DFT results

BEEF-vdW on rev-vdW-DF2 geometries gives an ordered monolayer of the phosphonic acid C18H39O3P (R-PO(OH)2 → RPO3* + H2, R = octadecyl) on clean cobalt (0001) surface (1-molecule cell, 3.17 molecules/nm²) (remark: not checked against measurements; uncertain by about 0.2 μB) an adsorption-induced change in the spin magnetic moment of the ferromagnetic slab of 0.4 μB per molecule.